2H-stacked MoS2 (P63/mmc) in which oxygen substitutes for 2.08% of the sulfur atoms (impurity density 7.7×10²⁰ cm⁻³), layered bulk, neutral dopants in a periodic supercell, undoped r2SCAN+rVV10 lattice parameters, without SOC by HSE06 on r2SCAN+rVV10 geometries (remark: not checked against measurements) → dopant-induced VB edge shift (host-core reference) 0.020 eV, retained spectral weight at the valence band maximum (VBM) 98 %, proportion of the VBM wavefunction residing on O 1.0 %, ΔE_CBM (doped minus undoped, host cores aligned) 0.035 eV, unfolded spectral weight of the conduction band minimum 95 %, O character at the bottom of the conduction band 0.4 %
InAlP2 (space group P-4m2) in which Sn replaces 3.12% of the Al atoms (3.4×10²⁰ cm⁻³), ordered alloy supercell, periodic charge-neutral doping, pristine r2SCAN lattice constants, SOC not included by DFT-r2SCAN (remark: not checked against measurements; its carriers are neither clearly free nor bound) → dopant-induced VB edge shift (host-core reference) -0.012 eV, retained spectral weight at the valence band maximum (VBM) 99 %, proportion of the VBM wavefunction residing on Sn 0.3 %, minority-spin VBM minus majority-spin VBM 0.006 eV, ΔE_CBM (doped minus undoped, host cores aligned) -0.016 eV, unfolded spectral weight of the conduction band minimum 99 %
cubic BN (F-43m) containing 1.3×10²¹ cm⁻³ substitutional Se on N sites (1.56% site fraction), without spin-orbit coupling, periodic arrangement of neutral dopant atoms, undoped bulk r2SCAN cell dimensions by LAK on r2SCAN geometries (remark: not checked against measurements) → dopant-induced VB edge shift (host-core reference) 0.081 eV, retained spectral weight at the valence band maximum (VBM) 92 %, proportion of the VBM wavefunction residing on Se 5.5 %, ΔE_CBM (doped minus undoped, host cores aligned) -0.151 eV, unfolded spectral weight of the conduction band minimum 99 %, Se character at the bottom of the conduction band 3.7 %
In-site-doped InSb (F-43m) with 4.5×10²⁰ Ge atoms per cm³ (3.12% of that sublattice), periodically repeated neutral impurity, at the pure host's r2SCAN+rVV10 lattice constants, SOC not included by LAK on r2SCAN geometries (remark: not checked against measurements) → dopant-induced VB edge shift (host-core reference) -0.031 eV, retained spectral weight at the valence band maximum (VBM) 99 %, proportion of the VBM wavefunction residing on Ge 0.3 %, ΔE_CBM (doped minus undoped, host cores aligned) -0.252 eV, unfolded spectral weight of the conduction band minimum 73 %, Ge character at the bottom of the conduction band 6.4 %
SiGe (F-43m) with Se on 1.56% of the Si sites (3.7×10²⁰ cm⁻³), ordered alloy, periodic array of neutral dopants, at the undoped r2SCAN lattice, site symmetry -43m, no spin-orbit coupling by TASK on r2SCAN geometries (remark: not checked against measurements; its carriers are neither clearly free nor bound) → dopant-induced VB edge shift (host-core reference) -0.048 eV, retained spectral weight at the valence band maximum (VBM) 98 %, proportion of the VBM wavefunction residing on Se 0.9 %
Tl-substituted InP (F-43m, In-site dopant fraction 6.25%, dopant concentration 1.2×10²¹ cm⁻³), periodically repeated neutral impurity, at the pure host's r2SCAN+rVV10 lattice constants, SOC not included by DFT-r2SCAN (remark: not checked against measurements) → dopant-induced VB edge shift (host-core reference) 0.029 eV, retained spectral weight at the valence band maximum (VBM) 99 %, proportion of the VBM wavefunction residing on Tl 1.9 %, ΔE_CBM (doped minus undoped, host cores aligned) -0.084 eV, unfolded spectral weight of the conduction band minimum 98 %, Tl character at the bottom of the conduction band 5.3 %
bulk ZnO (P63mc) in which vanadium occupies 6.25% of the zinc positions (impurity density 2.6×10²¹ cm⁻³), without spin-orbit coupling, periodic arrangement of neutral dopant atoms, undoped bulk r2SCAN cell dimensions by TASK on r2SCAN geometries (remark: not checked against measurements; dopant states pin the Fermi level, so the carrier count is an estimate) → dopant-induced VB edge shift (host-core reference) -0.038 eV, retained spectral weight at the valence band maximum (VBM) 74 %, proportion of the VBM wavefunction residing on V 0.2 %, minority-spin VBM minus majority-spin VBM 0.006 eV, ΔE_CBM (doped minus undoped, host cores aligned) -0.028 eV, unfolded spectral weight of the conduction band minimum 98 %
Si3Ge (space group P-4m2) in which B replaces 0.521% of the Si atoms (1.9×10²⁰ cm⁻³), ordered alloy, periodic array of neutral dopants, site next to 4 Si, undoped r2SCAN lattice, site symmetry -42m, no SOC by TASK on r2SCAN geometries (remark: not checked against measurements; another form is close in energy, and other methods may prefer it) → dopant-induced VB edge shift (host-core reference) 0.029 eV, retained spectral weight at the valence band maximum (VBM) 99 %, proportion of the VBM wavefunction residing on B 0.8 %, ΔE_CBM (doped minus undoped, host cores aligned) 0.009 eV, unfolded spectral weight of the conduction band minimum 100 %, B character at the bottom of the conduction band 0.0 %
diamond (Fd-3m) with 0.781% of the C atoms replaced by Si (1.4×10²¹ cm⁻³), without spin-orbit coupling, periodic arrangement of neutral dopant atoms, undoped bulk r2SCAN cell dimensions by TASK on r2SCAN geometries (remark: not checked against measurements) → dopant-induced VB edge shift (host-core reference) 0.071 eV, retained spectral weight at the valence band maximum (VBM) 96 %, proportion of the VBM wavefunction residing on Si 1.9 %, ΔE_CBM (doped minus undoped, host cores aligned) -0.015 eV, unfolded spectral weight of the conduction band minimum 98 %, Si character at the bottom of the conduction band 2.2 %
InAlP2 (P-4m2) with Si on 12.5% of the Al sites (1.4×10²¹ cm⁻³), ordered alloy, periodic array of neutral dopants, at the undoped r2SCAN lattice, no spin-orbit coupling by HSE06 on r2SCAN geometries (remark: not checked against measurements) → dopant-induced VB edge shift (host-core reference) -0.052 eV, retained spectral weight at the valence band maximum (VBM) 99 %, proportion of the VBM wavefunction residing on Si 0.7 %, ΔE_CBM (doped minus undoped, host cores aligned) -0.116 eV, unfolded spectral weight of the conduction band minimum 97 %, Si character at the bottom of the conduction band 5.1 %
InGaZnO4 (space group R3m) with 6.25% W substitution on the Zn sublattice (7.7×10²⁰ cm⁻³), Ga and Zn in separate layers, periodic neutral dopants, undoped r2SCAN lattice, site symmetry 3m, no SOC by LAK on r2SCAN geometries (remark: not checked against measurements) → dopant-induced VB edge shift (host-core reference) -0.082 eV, retained spectral weight at the valence band maximum (VBM) 77 %, proportion of the VBM wavefunction residing on W 0.2 %, minority-spin VBM minus majority-spin VBM 0.002 eV, ΔE_CBM (doped minus undoped, host cores aligned) -0.036 eV, unfolded spectral weight of the conduction band minimum 99 %
Ga-site-doped GaN (P63mc, [In]/([In]+[Ga]) = 2.78%, N_In = 1.2×10²¹ cm⁻³), without spin-orbit coupling, periodic arrangement of neutral dopant atoms, undoped bulk r2SCAN cell dimensions by LAK on r2SCAN geometries (remark: not checked against measurements) → dopant-induced VB edge shift (host-core reference) 0.019 eV, retained spectral weight at the valence band maximum (VBM) 97 %, proportion of the VBM wavefunction residing on In 1.4 %, ΔE_CBM (doped minus undoped, host cores aligned) -0.035 eV, unfolded spectral weight of the conduction band minimum 100 %, In character at the bottom of the conduction band 2.6 %
GaN (P63mc) with As on 1.39% of the N sites (6.1×10²⁰ cm⁻³), periodic array of neutral dopants, at the undoped r2SCAN lattice, no spin-orbit coupling by DFT-r2SCAN (remark: not checked against measurements) → dopant-induced VB edge shift (host-core reference) 0.053 eV, retained spectral weight at the valence band maximum (VBM) 94 %, proportion of the VBM wavefunction residing on As 8.8 %, ΔE_CBM (doped minus undoped, host cores aligned) 0.035 eV, unfolded spectral weight of the conduction band minimum 98 %, As character at the bottom of the conduction band 0.5 %
CdTe (F-43m) with Sb on 3.12% of the Te sites (4.5×10²⁰ cm⁻³), periodic array of neutral dopants, at the undoped r2SCAN+rVV10 lattice, no spin-orbit coupling by HSE06 on r2SCAN geometries (remark: not checked against measurements) → dopant-induced VB edge shift (host-core reference) 0.167 eV, retained spectral weight at the valence band maximum (VBM) 82 %, proportion of the VBM wavefunction residing on Sb 15 %, ΔE_CBM (doped minus undoped, host cores aligned) 0.055 eV, unfolded spectral weight of the conduction band minimum 99 %, Sb character at the bottom of the conduction band 1.6 %
Zn2SnO4 (P4122) with Zr at 1.5×10²¹ cm⁻³ on 12.5% of Sn sites, without spin-orbit coupling, periodic arrangement of neutral dopant atoms, undoped bulk r2SCAN cell dimensions by DFT-r2SCAN (remark: not checked against measurements) → dopant-induced VB edge shift (host-core reference) -0.011 eV, retained spectral weight at the valence band maximum (VBM) 99 %, proportion of the VBM wavefunction residing on Zr 0.1 %, ΔE_CBM (doped minus undoped, host cores aligned) 0.171 eV, unfolded spectral weight of the conduction band minimum 93 %, Zr character at the bottom of the conduction band 0.7 %
P-site-doped AlP (F-43m) with 3.8×10²⁰ Se atoms per cm³ (1.56% of that sublattice), without spin-orbit coupling, periodic arrangement of neutral dopant atoms, undoped bulk r2SCAN cell dimensions by TASK on r2SCAN geometries (remark: not checked against measurements) → dopant-induced VB edge shift (host-core reference) -0.024 eV, retained spectral weight at the valence band maximum (VBM) 98 %, proportion of the VBM wavefunction residing on Se 0.4 %, ΔE_CBM (doped minus undoped, host cores aligned) -0.047 eV, unfolded spectral weight of the conduction band minimum 99 %, Se character at the bottom of the conduction band 1.2 %
Pmc21 MgZnO2 doped with 2.6×10^21 cm^-3 Cl on O sites (6.25% substitution), ordered alloy, periodic array of neutral dopants, site beside 2 Mg and 2 Zn, at the undoped r2SCAN lattice, site symmetry m, no spin-orbit coupling by LAK on r2SCAN geometries (remark: not checked against measurements; another form is close in energy, and other methods may prefer it) → dopant-induced VB edge shift (host-core reference) -0.122 eV, retained spectral weight at the valence band maximum (VBM) 87 %, proportion of the VBM wavefunction residing on Cl 0.9 %, ΔE_CBM (doped minus undoped, host cores aligned) 0.062 eV, unfolded spectral weight of the conduction band minimum 96 %, Cl character at the bottom of the conduction band 3.0 %
zinc-blende SiC (3C, F-43m) with 6.25% Se substitution on the C sublattice (3.0×10²¹ dopants/cm³), without spin-orbit coupling, periodic arrangement of neutral dopant atoms, undoped bulk r2SCAN cell dimensions by LAK on r2SCAN geometries (remark: not checked against measurements) → dopant-induced VB edge shift (host-core reference) -0.134 eV, retained spectral weight at the valence band maximum (VBM) 97 %, proportion of the VBM wavefunction residing on Se 7.9 %, ΔE_CBM (doped minus undoped, host cores aligned) -0.448 eV, unfolded spectral weight of the conduction band minimum 98 %, Se character at the bottom of the conduction band 4.5 %
Fd-3m Si_(1−x)S_x with x = 0.781% (3.9×10²⁰ substitutional S atoms per cm³), without spin-orbit coupling, periodic arrangement of neutral dopant atoms, undoped bulk r2SCAN cell dimensions by HSE06 on r2SCAN geometries (remark: not checked against measurements; its carriers are neither clearly free nor bound) → dopant-induced VB edge shift (host-core reference) -0.042 eV, retained spectral weight at the valence band maximum (VBM) 97 %, proportion of the VBM wavefunction residing on S 0.6 %
Nb_Ga-doped α-Ga2O3 (R-3c) at 3.12% Ga-site occupancy (1.3×10^21 cm^-3), without spin-orbit coupling, periodic arrangement of neutral dopant atoms, undoped bulk r2SCAN cell dimensions by DFT-r2SCAN (remark: not checked against measurements; dopant states pin the Fermi level, so the carrier count is an estimate) → dopant-induced VB edge shift (host-core reference) -0.037 eV, retained spectral weight at the valence band maximum (VBM) 97 %, proportion of the VBM wavefunction residing on Nb 0.1 %, minority-spin VBM minus majority-spin VBM 0.006 eV, ΔE_CBM (doped minus undoped, host cores aligned) 0.100 eV, unfolded spectral weight of the conduction band minimum 96 %
HfS2 (P-3m1) with 1.04% of the S sites occupied by Br (3.1×10²⁰ cm⁻³), layered bulk, neutral dopants in a periodic supercell, undoped r2SCAN+rVV10 lattice parameters, without SOC by LAK on r2SCAN+rVV10 geometries (remark: not checked against measurements) → dopant-induced VB edge shift (host-core reference) -0.025 eV, retained spectral weight at the valence band maximum (VBM) 99 %, proportion of the VBM wavefunction residing on Br 0.4 %, ΔE_CBM (doped minus undoped, host cores aligned) -0.028 eV, unfolded spectral weight of the conduction band minimum 82 %, Br character at the bottom of the conduction band 0.1 %
Ge-substituted GaSb (F-43m, Sb-site dopant fraction 6.25%, dopant concentration 1.1×10²¹ cm⁻³), periodically repeated neutral impurity, at the pure host's r2SCAN+rVV10 lattice constants, SOC not included by LAK on r2SCAN geometries (remark: not checked against measurements) → dopant-induced VB edge shift (host-core reference) 0.108 eV, retained spectral weight at the valence band maximum (VBM) 99 %, proportion of the VBM wavefunction residing on Ge 4.1 %, ΔE_CBM (doped minus undoped, host cores aligned) 0.037 eV, unfolded spectral weight of the conduction band minimum 99 %, Ge character at the bottom of the conduction band 3.0 %
I-substituted ZnTe (F-43m, Te-site dopant fraction 6.25%, dopant concentration 1.1×10²¹ cm⁻³), periodically repeated neutral impurity, at the pure host's r2SCAN+rVV10 lattice constants, SOC not included by HSE06 on r2SCAN geometries (remark: not checked against measurements) → dopant-induced VB edge shift (host-core reference) -0.106 eV, retained spectral weight at the valence band maximum (VBM) 96 %, proportion of the VBM wavefunction residing on I 2.1 %, ΔE_CBM (doped minus undoped, host cores aligned) -0.120 eV, unfolded spectral weight of the conduction band minimum 99 %, I character at the bottom of the conduction band 2.9 %
Zn-substituted SiGe (F-43m, Si-site dopant fraction 6.25%, dopant concentration 1.5×10²¹ cm⁻³), ordered alloy supercell, periodic charge-neutral doping, pristine r2SCAN lattice constants, SOC not included by TASK on r2SCAN geometries (remark: not checked against measurements) → dopant-induced VB edge shift (host-core reference) 0.427 eV, retained spectral weight at the valence band maximum (VBM) 83 %, proportion of the VBM wavefunction residing on Zn 7.3 %, ΔE_CBM (doped minus undoped, host cores aligned) 0.179 eV, unfolded spectral weight of the conduction band minimum 96 %, Zn character at the bottom of the conduction band 1.7 %
Te-site-doped ZnTe (F-43m) with 5.6×10²⁰ Cl atoms per cm³ (3.12% of that sublattice), periodically repeated neutral impurity, at the pure host's r2SCAN+rVV10 lattice constants, SOC not included by DFT-r2SCAN (remark: not checked against measurements; its carriers are neither clearly free nor bound) → dopant-induced VB edge shift (host-core reference) -0.073 eV, retained spectral weight at the valence band maximum (VBM) 95 %, proportion of the VBM wavefunction residing on Cl 0.5 %
P3̅m1 HfS2 with Ta at 1.7×10²¹ cm⁻³ on 11.1% of Hf sites, layered bulk, neutral dopants in a periodic supercell, undoped r2SCAN+rVV10 lattice parameters, without SOC by r2SCAN on r2SCAN+rVV10 geometries (remark: not checked against measurements) → dopant-induced VB edge shift (host-core reference) -0.033 eV, retained spectral weight at the valence band maximum (VBM) 99 %, proportion of the VBM wavefunction residing on Ta 0.1 %, minority-spin VBM minus majority-spin VBM 0.010 eV, ΔE_CBM (doped minus undoped, host cores aligned) -0.223 eV, unfolded spectral weight of the conduction band minimum 76 %
InAlP2 (space group P-4m2) in which C replaces 6.25% of the Al atoms (6.8×10²⁰ cm⁻³), ordered alloy, neutral dopant supercell, cell not relaxed after doping (undoped r2SCAN lattice), m site, no spin-orbit by TASK on r2SCAN geometries (remark: not checked against measurements; another form is close in energy, and other methods may prefer it) → dopant-induced VB edge shift (host-core reference) 0.075 eV, retained spectral weight at the valence band maximum (VBM) 79 %, proportion of the VBM wavefunction residing on C 0.6 %, minority-spin VBM minus majority-spin VBM 0.035 eV, ΔE_CBM (doped minus undoped, host cores aligned) 0.087 eV, unfolded spectral weight of the conduction band minimum 79 %
α-Ga2O3 (R-3c) with Ge on 6.25% of the Ga sites (2.6×10²¹ cm⁻³), periodic array of neutral dopants, at the undoped r2SCAN lattice, no spin-orbit coupling by LAK on r2SCAN geometries (remark: not checked against measurements) → dopant-induced VB edge shift (host-core reference) -0.077 eV, retained spectral weight at the valence band maximum (VBM) 97 %, proportion of the VBM wavefunction residing on Ge 0.1 %, ΔE_CBM (doped minus undoped, host cores aligned) -0.269 eV, unfolded spectral weight of the conduction band minimum 97 %, Ge character at the bottom of the conduction band 7.0 %
Sb-site-doped InSb (F-43m) with 4.5×10²⁰ As atoms per cm³ (3.12% of that sublattice), periodically repeated neutral impurity, at the pure host's r2SCAN+rVV10 lattice constants, SOC not included by HSE06 on r2SCAN geometries (remark: not checked against measurements) → dopant-induced VB edge shift (host-core reference) -0.016 eV, retained spectral weight at the valence band maximum (VBM) 99 %, proportion of the VBM wavefunction residing on As 1.2 %, ΔE_CBM (doped minus undoped, host cores aligned) -0.085 eV, unfolded spectral weight of the conduction band minimum 97 %, As character at the bottom of the conduction band 1.9 %
Si3Ge (space group P-4m2) in which Be replaces 2.08% of the Si atoms (7.5×10²⁰ cm⁻³), chemically ordered alloy, supercell of neutral dopants, mm2 dopant site with 2 Si and 2 Ge nearest neighbors, lattice constants from undoped r2SCAN, SOC not included by TASK on r2SCAN geometries (remark: not checked against measurements; another form is close in energy, and other methods may prefer it) → dopant-induced VB edge shift (host-core reference) 0.203 eV, retained spectral weight at the valence band maximum (VBM) 95 %, proportion of the VBM wavefunction residing on Be 2.9 %, ΔE_CBM (doped minus undoped, host cores aligned) 0.107 eV, unfolded spectral weight of the conduction band minimum 98 %, Be character at the bottom of the conduction band 0.7 %
4H-SiC (P63mc) doped with 7.6×10²⁰ cm⁻³ Se (1.56% of the C sublattice), q = 0 dopants repeated periodically, hexagonal site bonded to 4 Si, r2SCAN lattice constants of the undoped host, Cₛ site symmetry, spin-orbit omitted by LAK on r2SCAN geometries (remark: not checked against measurements; another form is close in energy, and other methods may prefer it) → dopant-induced VB edge shift (host-core reference) 0.004 eV, retained spectral weight at the valence band maximum (VBM) 94 %, proportion of the VBM wavefunction residing on Se 3.2 %, ΔE_CBM (doped minus undoped, host cores aligned) -0.045 eV, unfolded spectral weight of the conduction band minimum 75 %, Se character at the bottom of the conduction band 1.7 %
InGaZnO4 (space group R3m) doped with 1.4×10²¹ cm⁻³ V on 11.1% of the Ga sites, ordered uncharged dopants of point symmetry m, crystal with separate gallium and zinc layers, r2SCAN-optimized lattice of the undoped material, spin-orbit effects ignored by LAK on r2SCAN geometries (remark: not checked against measurements; another form is close in energy, and other methods may prefer it) → dopant-induced VB edge shift (host-core reference) 0.039 eV, retained spectral weight at the valence band maximum (VBM) 96 %, proportion of the VBM wavefunction residing on V 0.8 %, minority-spin VBM minus majority-spin VBM 0.026 eV, ΔE_CBM (doped minus undoped, host cores aligned) 0.113 eV, unfolded spectral weight of the conduction band minimum 97 %